Calculated properties

formula; space group; system; method; remark; result
gas-phase dissociative ionization e⁻ + La(NH2)(NMe2)2 → La(NMe2)2⁺ + NH2 + 2 e⁻; -; -; CCSD(T)//ωB97X-D3(BJ); not checked against measurements; thermochemical onset at 0 K 8.55 eV
hexagonal Si2 Ta1; P6222, hexagonal; zirconium at the tantalum position (Zr_Ta); RPBE on r2SCAN geometries; not checked against measurements; solution energy of Zr relative to bulk Zr and bulk Ta -0.20 eV
α-cristobalite SiO2(101) surface with 4.9 single silanol groups/nm²; -; "reaction O-GaEt2* + NH2 → O-GaEt(CH2CH2)* + NH3 (hydrogen abstraction by a radical; following O-H* + GaEt3 → O-GaEt2* + C2H6; the grafted Ga is bonded to one O and one OH of the surface), 1.63 nm² cell"; r2SCAN+rVV10; not checked against measurements; "reaction energy after byproduct desorption, relative to the separated reactants -0.54 eV; reaction energy ΔE from non-interacting reactants to adsorbed products, desorption not included -1.24 eV; energy change on desorption of the product molecule (adsorbed → gas) 0.69 eV"
amorphous In-Ga-Zn-O (In:Ga:Zn = 1:1:2); -; "O atom (neighbours Ga at 1.83 Å (which has 4 O), Zn at 1.91 Å (4 O), In at 2.31 Å (6 O); 2.6 Å from the defect) at interstitial H (charge -1; as H on metal; nearest metals Zn at 1.6 Å, Zn at 1.9 Å, Ga at 2.5 Å, Zn at 2.6 Å and Ga at 3.0 Å)"; LAK ΔSCF on r2SCAN geometries; "not checked against measurements; a learned potential made the glass; usually not the lowest form at this charge; without the cell's charged background, about 0.2 eV higher per unit of positive charge"; E_B(O 1s) − ⟨E_B(O 1s, defect-free film)⟩ -0.78 eV
CH2CH2OH on acac-precovered Ru(0001) (2.5 acac/nm²); -; 1.59 nm² cell, acac: acetylacetonate; rev-vdW-DF2; "this method missed its lab check on clean surfaces; the clean surface's cell may differ in width"; shift in adsorption energy vs. the clean surface (positive if weaker) 0.49 eV
hydroxylated monoclinic HfO2(-111) slab carrying 2.3 terminal OH groups, 2.3 bridging OH groups and 2.3 H2O molecules per square nanometer of surface; -; "Cl atom (bonded to Hf of the surface; accepting an H bond from O; Cl-surface Hf 2.60 Å) of reacted Si2Cl6 (split into Cl4Si2 (on O) and 2 × Cl (on Hf)), coverage 0.76 per nm²"; r2SCAN ΔSCF on r2SCAN+rVV10 geometries; "not checked against measurements; other products may be lower"; "E_B(Cl 2p3/2) − E_B(Cl 2p3/2, Cl bonded to Si in Si2Cl6 gas) -3.30 eV; initial-state component of the Cl 2p3/2 binding energy shift with respect to Cl bound to Si in gaseous Si2Cl6 -1.77 eV; final-state relaxation contribution to the Cl 2p3/2 chemical shift from chlorine bonded to silicon in the free Si2Cl6 molecule -1.53 eV"
amorphous In-Ga-Zn-O (In:Ga:Zn = 1:3:6); -; "In atom (neighbours O at 2.09, 2.09, 2.16, 2.24, 2.24 and 2.29 Å; nearest metal Ga at 3.02 Å; 4.97 Å from the defect) at an O vacancy with one H 2.3 Å away (charge 0; as H on metal; the missing O was bonded to 1 Ga and 2 Zn; the metals nearest to the vacant site are Ga at 1.7 Å, Zn at 1.8 Å, Zn at 2.2 Å, Zn at 2.6 Å and Ga at 3.2 Å)"; LAK on r2SCAN geometries; "a learned potential made the glass; this form is never the stable one in HSE06"; "s-channel spin population in the atom's projector augmented-wave sphere 0.003 electrons; p-electron spin moment of the atom within its PAW sphere 0.002 electrons; atomic d spin population ρ_d within the PAW radius 0.001 electrons"
4H-SiC; P63mc; Mg on Si's site next to Ti on Si's site, 4H polytype, charge -1, spin 1/2, on the quasi-cubic site of Si and the quasi-cubic site of Si, about C1 symmetry, nucleus: Ti with 4 C at 1.92 to 2.03 Å, part of the defect, 4.97 Å from the atom with the most spin; r2SCAN on HSE06 geometries; -; net spin within the atom's Voronoi cell 0.038 electrons
CuPd; Pm-3m; in shear on (110) along [1-11], other stresses relaxed; PBEsol; "the same calculation in r2SCAN missed its lab check; so low a stress is rough, and there may be a later peak; in r2SCAN an instability sets in before the peak"; theoretical strength in shear τ_th (first local maximum of the Cauchy stress) 1.29 GPa
O3 on GaAs(100)(2×2) terminated by As dimers carrying one H per dimer; -; coverage 0.78 per nm², reacted: split into O2 (on As and Ga) and O (on As and Ga), 1 O-O bond opened; RPBE-D3//r2SCAN+rVV10; "not checked against measurements; other products may be lower"; reactive adsorption energy relative to the gas-phase molecule (negative = exothermic) -3.69 eV
cubic C; Fd-3m, cubic; brittle cleavage on a (111) plane containing an interstitial hydrogen layer, 9.12 H per nm² or 1 per 2 primitive cells of the plane, neutral cell, cut between atomic planes 1.54 Å apart; r2SCAN; "not checked against measurements; the guests' form in the crystal is probably only metastable"; "W_sep(with H) − W_sep(pure) per H atom for rigid cleavage -4.98 eV; theoretical cohesive strength for rigid-block separation 41.3 GPa; relative change in peak traction with respect to the pure crystal -61.3 %"
aqueous conversion of [Ce(C5HF6O2)(H2O)6]²⁺ (square antiprismatic, doublet, ligand bound by 2 carbonyl O) to [Ce(C5HF6O2)(H2O)7]²⁺ (capped square antiprismatic, doublet, ligand bound by 2 carbonyl O); -; "balanced by liquid water; ligand, in any protonation state: hexafluoroacetylacetonate"; ωB97M-V/SMD//B3LYP-D4 with 12 explicit outer waters and a learned potential's vibrations; "not checked against measurements; unsure by about 10 kJ/mol"; ΔG⦵ at 25 °C 20.0 kJ mol⁻¹
initially clean Cu(110) with 11.2 Cl atoms added per nm²; -; recoil ejection of Cu from the surface, kick along the outward normal to the Cu atom, which has 3 Cu-Cu and 3 Cu-Cl bonds to the surface and lies 0.84 Å below the highest atom, 0.72 nm² cell at 0 K, one trajectory after a recoil of 4.862 eV, the departing fragment being the kicked atoms with any ligands that hung on them, less any that have broken away; r2SCAN molecular dynamics; -; "magnetic moment within the departing fragment's atomic spheres at 14.69 fs 0.00 Bohr magnetons; magnetic moment within the departing fragment's atomic spheres at 27.08 fs 0.00 Bohr magnetons; magnetic moment within the departing fragment's atomic spheres at 43.12 fs 0.00 Bohr magnetons; magnetic moment within the departing fragment's atomic spheres at 61.64 fs 0.00 Bohr magnetons; magnetic moment within the departing fragment's atomic spheres at 80.74 fs 0.00 Bohr magnetons; magnetic moment within the departing fragment's atomic spheres at 116.18 fs 0.00 Bohr magnetons"
O1 Zn1; -; palladium at the zinc position (Pd_Zn), charge 0, spin 1, about Cs symmetry, nucleus: Zn with 4 O at 1.96 to 1.99 Å, 3.12 Å from the atom with the most spin, mean of 2 alike; PBEsol on HSE06 geometries; -; "⁶⁷Zn quadrupolar coupling constant C_Q -4.24 MHz; net spin within the atom's Voronoi cell 0.007 electrons"
anatase TiO2 (I41/amd) doped with Si on 6.25% of the Ti sites (1.8×10²¹ cm⁻³); -; periodic array of neutral dopants, at the undoped r2SCAN lattice, no spin-orbit coupling; TASK on r2SCAN geometries; not checked against measurements; "valence-band shift ΔE_v relative to the undoped crystal, aligned at the host cores 0.066 eV; unfolded weight at the valence band edge E_v 96 %; Si-projected weight of the valence-band edge 0.0 %; host-core-aligned shift of the conduction band minimum (CBM) with doping 0.073 eV; Bloch character retained by the conduction band edge 92 %; CBM weight on Si 0.0 %"
amorphous Ga-Zn oxide (Ga:Zn = 2:1); -; "O atom (bonded to 2 Ga and 1 Zn; 3.68 Å from the defect) at an O vacancy (charge +2; the missing O was bonded to 2 Ga and 1 Zn; nearest metals Zn at 1.9 Å, Ga at 1.9 Å, Ga at 3.0 Å, Zn at 3.3 Å and Ga at 3.5 Å)"; HSE06 on r2SCAN geometries; "such values missed their lab check; a learned potential made the glass"; ¹⁷O quadrupole coupling constant (C_Q) 5.65 MHz
2H-WSe2 (P63/mmc) with Fe on 4.17% of the W sites (6.7×10²⁰ cm⁻³); -; bulk layered crystal, periodic array of neutral dopants, at the undoped r2SCAN+rVV10 lattice, site symmetry -6m2, no spin-orbit coupling; TASK on r2SCAN+rVV10 geometries; "not checked against measurements; another form is close in energy, and other methods may prefer it; the valence band edge is ill-defined"; "mean energy of the lowest minority-spin Fe d level in the conduction band above the valence band edge 1.62 eV; bottom of the lowest Fe d level in the minority-spin channel of the conduction band, relative to the valence band maximum 1.39 eV; top of the lowest Fe d level in the minority-spin channel of the conduction band above the valence band maximum 1.77 eV; electron filling of the lowest spin-minority Fe d-derived level in the conduction band 0.0 %; Fe contribution to the lowest Fe d level in the conduction band, minority-spin channel 53 %"
reaction Co(iPr-amd)2(g) → Co(s) + HiPr-amd(g) + CH3CH(CH3)NCCH2(g) + CH3CN(g) + 1/2 C2H4(g) + H2(g); -; HiPr-amd: N,N'-diisopropylacetamidine, iPr-amd: N,N'-diisopropylacetamidinate; ωB97M(2) with measured sublimation enthalpies; the same calculation in ωB97M-V missed its lab check; enthalpy change of the reaction at 298 K 2.61 eV
Zn-doped GaP (F-43m, 6.25% of Ga sites substituted, 1.5×10²¹ cm⁻³); -; periodic array of neutral dopants, at the undoped r2SCAN lattice, no spin-orbit coupling; LAK on r2SCAN geometries; not checked against measurements; hole Fermi energy (E_v − E_F) with the acceptors replaced by host atoms and their holes compensated by jellium 0.321 eV
Si- and Sn-codoped o-ZrO2 (Pca2₁), Si at 3.12% and Sn at 3.12% of the cation sublattice; -; stress-free, one quasi-random Zr30SiSnO64 cell, uniform polarization reversal with the polar and spacer layers swapping roles; r2SCAN; not checked against measurements; "ΔE_sw (switching barrier) 7.8 meV per formula unit; ΔE between final and initial polarization states, E_final − E_initial, with dopants kept on their original sites -5.3 meV per formula unit; spontaneous polarisation along c, taken as half the switched charge 37.5 μC/cm2"
beta-Si3N4; -; silicon monovacancy (V_Si), charge -4; r2SCAN + T-matrix; "not checked against measurements; the defect's scattering is probably a little low; a charged defect's resonance can depend on the cell's size; this method makes the pure crystal's conductivity far too high; a lower structure may have been missed; this charge state may not be the stable one"; lowest phonon resonance frequency (sharp or broad resonance) in the scattering phase shifts 5.2 THz
hexagonal B2 Zr1; P6/mmm, hexagonal; magnesium in an interstitial position (Mg_i); optB86b-vdW on r2SCAN geometries; "not checked against measurements; may not be converged with the cell's size; it pushes an atom of B off its site"; solution energy of Mg relative to bulk Mg 9.96 eV
diamond-cubic Ge; Fd-3m; W on Ge's site, at the measured lattice, charge 0, spin 1, about Td symmetry, nucleus: W with 4 Ge at 2.48 Å, part of the defect and with the most spin; PBEsol on HSE06 geometries; -; net spin within the atom's Voronoi cell 1.494 electrons
diffusion of the Si self-interstitial along the coincidence interface of B20 CoSi(001) with bcc Ta(110); -; matched at 6:15 surface cells, rotated by 1°, Ta strained by 2.7% and -3.2%; r2SCAN; "this method missed its lab check; an idealized interface; the host has moments that may be an artifact; not relaxed in its magnetic state; the defect's lowest form includes an antisite, and might come apart; r2SCAN probably overstates its magnetism; the interface was relaxed in a higher electronic state"; defect segregation energy with respect to bulk CoSi (negative = bound) -4.62 eV